Computed values

PBE0-D3(BJ) run on gaseous Ba(dmae)2, dmae: 2-dimethylaminoethoxo finished: electric dipole moment = 4.60 D, energy of the highest-lying occupied molecular orbital = -5.62 eV, calculated E_LUMO − E_HOMO = 4.86 eV, zero-point vibrational energy = 750.8 kJ/mol, absolute entropy at 298 K (standard state) = 548 J/(mol K), strongest IR band position (harmonic) = 2968 1/cm
PBE0-D3(BJ) run on gaseous Al(C2H5)2(acac), acac: acetylacetonate finished: dipole moment μ = 4.23 D, highest occupied molecular orbital (HOMO) level = -6.25 eV, calculated frontier orbital energy gap = 4.36 eV, ZPE = 638.0 kJ/mol, standard molar entropy S°_m(298 K) = 522 J/(mol K)
ωB97X-D3(BJ) run on gaseous Rh(SiHCl2)(PF3)2 finished: dipole moment μ = 2.56 D
ωB97M-V without VV10//ωB97X-D3(BJ) run on gaseous WBr, name: tungsten monobromide finished: μ = 3.34 D
PBE0-D3(BJ) run on gaseous TeBr2 finished: electric dipole moment = 1.34 D, energy of the highest-lying occupied molecular orbital = -6.53 eV, calculated E_LUMO − E_HOMO = 3.63 eV, zero-point vibrational energy = 3.7 kJ/mol, absolute entropy at 298 K (standard state) = 325 J/(mol K), strongest IR band position (harmonic) = 263 1/cm
scalar-relativistic r²SCAN run on isolated neutral Zn–Zr diatomic system, lowest electronic state found, positive when Zr carries the partial positive charge finished: dipole at 0.3 Å internuclear separation = 2.23 D, dipole at 0.35 Å internuclear separation = 2.49 D, dipole at 0.4 Å internuclear separation = 2.81 D, dipole at 0.45 Å internuclear separation = 3.94 D, dipole at 0.5 Å internuclear separation = 3.24 D, dipole at 0.6 Å internuclear separation = 4.38 D
PBE0-D3(BJ) run on gaseous CH3CH2CH3 finished: dipole moment μ = 0.09 D, highest occupied molecular orbital (HOMO) level = -9.11 eV, calculated frontier orbital energy gap = 9.02 eV, ZPE = 271.6 kJ/mol, standard molar entropy S°_m(298 K) = 268 J/(mol K)
PBE0-D3(BJ) run on gaseous Mg(NiPr2)2 finished: electric dipole moment = 0.00 D, energy of the highest-lying occupied molecular orbital = -5.32 eV, calculated E_LUMO − E_HOMO = 4.96 eV, zero-point vibrational energy = 1014.2 kJ/mol, absolute entropy at 298 K (standard state) = 616 J/(mol K), strongest IR band position (harmonic) = 1228 1/cm
scalar-relativistic r²SCAN run on isolated neutral Mn–Te diatomic system, lowest electronic state found, positive when Te carries the partial positive charge finished: dipole at 0.7 Å internuclear separation = -0.72 D, dipole at 0.8 Å internuclear separation = -3.29 D, dipole at 0.9 Å internuclear separation = -2.63 D, dipole at 1 Å internuclear separation = -0.61 D, dipole at 1.1 Å internuclear separation = -0.61 D, dipole at 1.2 Å internuclear separation = -0.62 D
ωB97M-V without VV10//ωB97X-D3(BJ) run on gaseous GeCl3(NEt2), name: trichloro(diethylamino)germane finished: μ = 2.94 D
PBE0-D3(BJ) run on gaseous Sc(Me-amd)3, Me-amd: N,N'-dimethylacetamidinate finished: dipole moment μ = 0.03 D, highest occupied molecular orbital (HOMO) level = -5.36 eV, calculated frontier orbital energy gap = 5.06 eV, ZPE = 1028.9 kJ/mol, standard molar entropy S°_m(298 K) = 758 J/(mol K)
ωB97M-V without VV10//ωB97X-D3(BJ) run on gaseous Co(EtCp)H, name: (ethylcyclopentadienyl)hydridocobalt finished: μ = 1.70 D